Calculated properties

[HSE06] WIr₂Co (Ama2) (remark: doubtful): lowest zone-center optical phonon frequency (negative if imaginary) = 109.0 cm-1
[MACE-MPA-0 (machine-learned potential)] CdHg₇S₆Se₂ (P3m1): ΔHf = -0.22 eV/atom
[PBEsol] In3Al2Sb5 (C2/m): volume per atom = 25.7 Å3/atom
[PBEsol] MgNbOsAl (F-43m) (remark: doubtful): average electronic part of the relative permittivity = 28.49, mean long-wavelength refractive index = 5.338